crystal, space group, case, functional, remark, me* [m_e]
Rb₄Ag₂PAs, #38, -, HLE16, -, 0.36
GaB2P3, Imm2, -, r²SCAN, -, 0.32
Mg2Al2S2Se3, P-3m1, -, DFT-LDA, -, 0.19
Al₃Ga₂N₃As₂, #5, -, GGA-PBEsol, -, 0.13
Au₂Rh₂Ge₂Se₅S₃, #8, -, r²SCAN, doubtful, 0.34
MgLiCuSiSTe3, P1, -, GGA-PBEsol, doubtful, 0.35
Ag₂SiS₃, #36, -, HSE12s, -, 0.25
Cs₂CaICl₃, #71, -, r²SCAN, -, 0.46
CsNa2TaS4, I-42m, -, GGA-PBEsol, -, 1.02
KGeF₃, #11, -, r²SCAN, doubtful, 1.35
β-copper iodide, #164, "isolated sheet, 1 monolayer", SCAN, -, 0.32
AlAsSiS, #156, -, HSE06+D3, -, 0.56
KLiTe, #129, -, AK13, doubtful, 0.74
Pb₂CdO₂Cl₂, #12, "isolated sheet, number of layers: 2", rev-vdW-DF2, -, 0.49
ScIn₃GaN₅, #160, -, HISS, -, 0.20
Ga₂TeSe, #186, "isolated sheet, number of layers: 2", r²SCAN, -, 0.16
BaReF₆, #166, -, GGA-PBEsol, -, 3.72
InAl4P4Sb, Imm2, -, r2SCAN+D3(BJ), -, 0.38
Hf₂TiSnS₈, #12, -, optB88-vdW, -, 0.54
MgZn₅O₆, #12, -, r2SCAN+D4, -, 0.24
Pt₃SeS₅, #8, "isolated sheet, 1 monolayer", rVV10, doubtful, 0.39
Cd₄AtCl₇, #1, -, WC, -, 0.42
Pb₈Se₃Te₅, #10, -, LAK, -, 0.18
BaPbTi2O6, Pmm2, -, r²SCAN, -, 0.87
KNa₂P, #225, -, HSE12s, -, 0.16
Ba₃SrCu₂As₂O₂, #6, -, r2SCAN+rVV10, doubtful, 0.39
Y₄Ag₄TeSe₇, #156, -, GGA-PBEsol, -, 0.34
InGaSTe, #160, -, HISS, -, 0.17
Cs₄H₂FBr, #47, -, MS2, -, 0.71
CaPb₂O₂Cl₂, #12, -, r2SCAN+rVV10, -, 0.50
In2Al3Ga3P6Sb2, Cm, -, r²SCAN, doubtful: the gap is so narrow that the bands may be inverted, 0.23
YLuGe₂O₇, #5, -, AM05, -, 0.43